Within r2SCAN meta-GGA, hexagonal Ni3Au2Bi intermetallic (space group P-6m2) is found to have a density of 12.86 g/cc, a mean distance to the closest neighbouring atom of 2.568 angstrom, an a of 5.131 angstrom, a cell parameter along the c axis of 4.412 angstrom and a mean bond length between the Au site and its 6 nearest neighbours of 2.603 angstrom. trigonal GaAl3N3Bi (space group P3m1) was studied in r2SCAN+rVV10, where its density equals 5.640 g/cc, its mean distance to the closest neighbouring atom equals 2.028 angstrom, its a equals 3.129 angstrom, its cell parameter along the c axis equals 13.95 angstrom and its mean bond length between the Bi site and its 7 nearest neighbours equals 3.089 angstrom. V2NiPd5 (space group I4/mmm) was studied in r2SCAN meta-GGA (remark: doubtful), where its density equals 10.21 g/cc, its mean distance to the closest neighbouring atom equals 2.702 angstrom, its a equals 5.453 angstrom, its cell parameter along the c axis equals 7.574 angstrom, its mean nearest-neighbour (NN) distance of palladium for a coordination number of 12 equals 2.710 angstrom and its mean nearest-neighbour (NN) distance of nickel for a coordination number of 12 equals 2.710 angstrom. Within HSE06 hybrid DFT, tetragonal lead dibromide (space group P42/mnm) is found to have a density of 5.221 g/cc, a mean distance to the closest neighbouring atom of 3.043 angstrom, an a of 7.126 angstrom, a cell parameter along the c axis of 4.597 angstrom and a mean bond length between the Pb site and its 6 nearest neighbours of 3.044 angstrom. In experiments on PbBr2 (Pnma), the density is 6.67 g/cm³ (given as specific gravity). monoclinic GaTlCl2F4 (space group C2/m) was studied in r2SCAN meta-GGA, where its density equals 5.299 g/cc, its mean distance to the closest neighbouring atom equals 2.056 angstrom, its a equals 9.747 angstrom, its b-axis length equals 6.344 angstrom, its cell parameter along the c axis equals 4.929 angstrom and its conventional unit-cell parameter β equals 120.0 °. Within r2SCAN meta-GGA, monoclinic IrSiSe (space group P21/c) is found to have a density of 9.547 g/cc, a mean distance to the closest neighbouring atom of 2.365 angstrom, an a of 6.073 angstrom, a b-axis length of 6.058 angstrom, a cell parameter along the c axis of 6.114 angstrom and a conventional unit-cell parameter β of 112.2 °. trigonal SrBaSeSO8 (space group P3m1) was studied in r2SCAN meta-GGA, where its density equals 3.604 g/cc, its mean distance to the closest neighbouring atom equals 1.740 angstrom, its a equals 5.542 angstrom, its cell parameter along the c axis equals 8.037 angstrom, its mean nearest-neighbour (NN) distance of sulfur for a coordination number of 4 equals 1.482 angstrom and its mean nearest-neighbour (NN) distance of selenium for a coordination number of 4 equals 1.640 angstrom. Within r2SCAN meta-GGA, LiAgGa2Se3Te (space group P1) is found to have a density of 5.026 g/cc, a mean distance to the closest neighbouring atom of 2.492 angstrom, an a of 5.988 angstrom, a b-axis length of 6.124 angstrom, a cell parameter along the c axis of 6.961 angstrom and a mean bond length between the Ga site and its 4 nearest neighbours of 2.473 angstrom.